Simulation summary

When an O atom (bonded to 3 In and 1 Ga at 2.07 to 2.13 Å) in a-In–Ga–Zn–O with cation ratio In:Ga:Zn = 2:3:1 (defect-free, quenched sample 6) is calculated with HSE06 on r²SCAN geometries (remark: such values missed their lab check; a learned potential made the glass), the quadrupole coupling C_Q of ¹⁷O is -2.45 MHz.